Computed values

Compound, Case, Functional, Remark, Result
"NH2/NH-terminated β-Si3N4(0001) (6.0 NH2 nm⁻², 6.0 NH nm⁻²)", "reaction N-Hf(C5H5)(NMe2)2* + NH3 → N-Hf(C5H5)(NH2)(NMe2)* + HNMe2 (co-reactant's ligand exchange; following N-H* + HfCp(NMe2)3 → N-Hf(C5H5)(NMe2)2* + HNMe2; the grafted Hf is bonded to one NH of the surface), 1.50 nm² cell", transition-state theory on rev-vdW-DF2//r2SCAN+rVV10, r2SCAN+rVV10 missed its lab check on barriers, "log₁₀ of the rate of crossing the barrier from the gas, per free site, in s⁻¹, at p = 1 Torr and T = 100 °C -3.6; log₁₀ of the rate of crossing the barrier from the gas, per free site, in s⁻¹, at p = 1 Torr and T = 200 °C -2.4; log₁₀ of the rate of crossing the barrier from the gas, per free site, in s⁻¹, at p = 1 Torr and T = 300 °C -1.6; log₁₀ of the rate of crossing the barrier from the gas, per free site, in s⁻¹, at p = 1 Torr and T = 400 °C -1.0; lg(k/s⁻¹), adsorbed state → TS, at 100 °C 2.6; lg(k/s⁻¹), adsorbed state → TS, at 200 °C 4.5"
"(La_Hf, V_O) defect pair at the 180° domain wall parallel to (010) in the polar orthorhombic Pca2₁ phase of HfO2", "with the tetragonal pattern kept and the polar layers in register, charge +1, defect at (0, 0, 0) and (-0.25, -0.25, 0.25) of the non-polar parent's cell, 3-fold O site, one defect per 53 Å² of wall", r2SCAN+rVV10, "not checked against measurements; the defect's form is only metastable; uncorrected for its images' field, which can attract the wall", absolute value of the defect energy difference between the two domains 0.495 eV
[MoF(H2O)5]²⁺(aq) ⇌ [MoF(OH)(H2O)4]⁺(aq) + H⁺(aq), -, ωB97M-V/C-PCM//B3LYP-D4 with no outer waters and a literature proton hydration energy, the same calculation in ωB97M-V/SMD missed its lab check, acidity constant pK_a at 25 °C -3.4
N2H4 adsorbed on Hf/N-terminated HfN(100), -, detailed balance with unit sticking on optB88-vdW//rev-vdW-DF2, the same calculation in rev-vdW-DF2 missed its lab check on binding energies; the program warned about an electronic state, log₁₀ of the desorption rate coefficient in s⁻¹ at 200 °C 2.0; log₁₀ of the desorption rate coefficient in s⁻¹ at 300 °C 4.6; log₁₀ of the desorption rate coefficient in s⁻¹ at 400 °C 6.4